First-principles data

At the r2SCAN level, the 12 O atoms (those within 4 Å of the defect) at an O vacancy (charge +2; the missing O was bonded to 3 In and 1 Ga; nearest metals Ga at 2.2 Å, In at 2.3 Å, In at 2.4 Å, In at 2.5 Å and Zn at 3.2 Å) in amorphous indium gallium zinc oxide with an atomic ratio of In:Ga:Zn = 3:1:2 (remark: not checked against measurements; a learned potential made the glass; without the cell's charged background, about 0.2 eV higher per unit of positive charge) shows an average O 1s XPS binding-energy shift (initial-state approximation, referenced to the same atoms without the defect) of 0.39 eV.
At the RPBE on r2SCAN geometries level, interstitially incorporated Y in amorphous Ti₄₂C₁₇N₄₁ (relaxed from the largest voids, mean over sites) (remark: not checked against measurements; a learned potential made the glass) shows an incorporation energy with respect to bulk Y of -2.46 eV.